Calculated properties

| Crystal | Space group | Functional | Remark | Theoretical G0W0 band gap without excitonic effects [eV] |
|---|---|---|---|---|
| jeppeite (potassium hexatitanate) | - | G₀W₀@r2SCAN, before the exciton | - | 4.77 |
| β-gallium selenide | P63/mmc | G₀W₀@r2SCAN, before the exciton | - | 2.22 |
| wolframite-type ScNbO4 | P2/c | G₀W₀@r2SCAN, before the exciton | - | 5.57 |
| NdNb2O6F | Imma | G₀W₀@r2SCAN, before the exciton | 4f levels left out | 4.15 |
| ZnSnC8O8N12H20Cl4 | P-1 | G₀W₀@r2SCAN, before the exciton | - | 6.25 |
| zirconium molybdate (ZrMo2O8) | Pmn21 | G₀W₀@r2SCAN, before the exciton | - | 5.44 |
| TiGeO4 | Cmmm | G₀W₀@r2SCAN, before the exciton | - | 3.20 |
| YAlSiO5 | Pbam | G₀W₀@r2SCAN, before the exciton | - | 7.55 |